DFT results

Crystal  Space group  System  Theory  Remark  Magnetization M [Bohr magnetons per atom]
FeAu₄(101) surface  I4/mmm, tetragonal  t_film = 8.4 Å  HISS  -  0.71
Co4Pd  R-3m  (10-11) surface, 8.8 Å film  optB88-vdW  -  1.44
CoPd3Zr2Si4  C222  -  AM05  -  0.09
Fe₅PtPdNi₃  P4mm, tetragonal  -  r2SCAN meta-GGA  -  1.74
HoCsSe₂  R-3m, rhombohedral  -  DFT (PBEsol)  -  1.00
FePd₂Ni₅(100) surface  I4/mmm, tetragonal  t_film = 5.5 Å  HSE12s  -  1.09
L12-ordered CoPt₃(111) surface  -  t_film = 11.1 Å  HSE06 hybrid DFT  -  0.81
Co₃Ni₂(10-11) surface  R-3m, rhombohedral  t_film = 6.3 Å  r2SCAN meta-GGA  -  1.44
CoPtNiAl  R3m  -  PBEsol+SOC  -  0.42
FePd₆Zn₅  C2/m, monoclinic  -  r2SCAN+rVV10  -  0.30
Ti₃TaCoAl₅(110) surface  P4mm, tetragonal  t_film = 4.0 Å  DFT (PBEsol)  doubtful  0.17
Ti2Cr2CN3  R-3m  (11-20) surface, 5.9 Å film  r2SCAN meta-GGA  -  0.54